DFT results

Calculations on ordered Cd₀.₄Zn₀.₆O (space group Imm2) with PBEsol yield an E_f of -1.28 eV atom⁻¹.
With MS2, we obtain for S1 Ti2 (space group P-3m1) (remark: doubtful: it includes the strain energy of another functional's geometry) an E_f of -0.98 eV atom⁻¹.
Calculations on Pb2Cd2SSe3 (space group Pm) with PBE yield an E_f of -0.51 eV atom⁻¹.
With PBE, we obtain for Co3 Ga9 Tm2 (space group Cmcm) an E_f of -0.47 eV atom⁻¹.
Calculations on ordered Hf₀.₅Zr₀.₅O₂ (space group P-4m2) with optB86b-vdW yield an E_f of -3.73 eV atom⁻¹.
With PBEsol, we obtain for ordered Ta₀.₅Nb₀.₅Ru (space group P4/mmm) an E_f of -0.25 eV atom⁻¹.
Calculations on Cd1 In1 (space group Pm-3m) with PBE yield an E_f of 0.05 eV atom⁻¹.
Calculations on P2 Pb1 Sn1 (space group P3m1) with r2SCAN (remark: doubtful: it includes the strain energy of another functional's geometry) yield an E_f of 0.02 eV atom⁻¹.